Ti$_2$MnRu$_3$ [P4/mmm] by PET-OMat-S (machine-learned potential) -> volume 14.3 Å³/atom
Nb$_4$Ga$_2$BC [P-31m] by r2SCAN meta-GGA -> theoretical band gap 0.00 eV
C$_8$H$_8$O$_2$Te$_2$ [P-1], at 6 gigapascals by r2SCAN+D3(BJ) -> theoretical band gap 0.00 eV
MgZn$_3$Po$_4$ [P-43m] by HSE06 hybrid DFT -> theoretical smallest direct gap 0.707 eV
GeSn$_{11}$ [P31m] by PET-OMAD-S (machine-learned potential) -> lowest optical phonon at the zone centre (negative if imaginary) 25.29 cm⁻¹
Cu2InGa4 [C2/m], +3% biaxial strain in the (100) plane by r2SCAN meta-GGA -> longest distance from Ga to its first shell of neighbours 3.201 Å, strain normal to the (100) plane -2.627 %
Ti8Mn3Ag [P4/mmm] by r2SCAN meta-GGA -> lattice constant a 3.002 Å, lattice constant c 20.16 Å, density 5.990 g/cm³, mean distance to the nearest neighbour 2.615 Å
Ga7AlS8 [P3m1], -1% biaxial strain in the (0001) plane by r2SCAN+D3(BJ) -> mean electron mass 0.70 m_e
CrMoB$_2$ [Amm2] by DFT (PBEsol) -> theoretical band gap 0.00 eV
Cd$_3$Zn$_5$S$_6$Te$_2$ [P3m1], (0001) in-plane biaxial strain of -1.6% by HSE06 hybrid DFT -> strain normal to the (0001) plane 1.096 %
C8H5ClAs4 [P-1] by DFT-LDA -> theoretical band gap 1.49 eV
Rb$_2$AsSiH [P2$_1$/m] by DFT-LDA -> volume 25.8 Å³/atom
Cr$_4$InGa [P4/nmm] by PBEsol+DMFT -> largest lasting moment of a d shell in the paramagnet 0.952 μB, largest instantaneous moment of a d shell 2.359 μB, mass enhancement of the quasiparticles 1.783
HfMnRhFe [P4/nmm] by DFT (PBEsol) -> volume 14.1 Å³/atom
ReNiSn [P-43m], at 20 gigapascals by PBEsol+DMFT -> largest lasting moment of a d shell in the paramagnet 0.047 μB, largest instantaneous moment of a d shell 1.007 μB, mass enhancement of the quasiparticles 1.065
SrMg$_2$Sb$_2$O$_8$ [R-3], (0001)-plane biaxial strain: +2.25%, cell clamped out of plane by HSE06 hybrid DFT -> mean distance to the nearest neighbour 2.005 Å, shortest distance from O to its first shell of neighbours 1.851 Å, longest distance from O to its first shell of neighbours 2.105 Å
NbCrPt$_6$ [P4/mmm] by r2SCAN meta-GGA -> energy of formation -0.55 eV/atom
CaInAsSe [R3m] by DFT (PBEsol) -> volume 31.3 Å³/atom
Au$_5$Ag$_4$Bi [P3m1] by MS-PBEl -> density of states within about 0.2 eV of the Fermi level 0.296 states/eV per atom
weberite Na$_2$NiCrF$_7$ by DFT (PBEsol) -> largest spin moment on one atom 2.839 μB
Sr$_3$TiAl$_2$O$_9$ [P-3m1], uniaxial strain ε = +2% along [0001] by DFT (PBEsol) -> volume 11.3 Å³/atom
TiIr$_3$Ga$_2$ [P4/mmm], at 5 gigapascals by HSE06 hybrid DFT -> volume 13.8 Å³/atom
Ta$_3$MoC$_4$ [R-3m] by r2SCAN+SOC -> density of states within about 0.2 eV of the Fermi level 0.354 states/eV per atom
Ag2SiO3 [P212121], -0.8% uniaxial strain along [010] by DFT (PBEsol) -> hole mass (harmonic mean over directions) 1.639 m_e, energy relative to the unstrained cell 0.127 meV/atom, uniaxial stress, positive in tension -0.278 GPa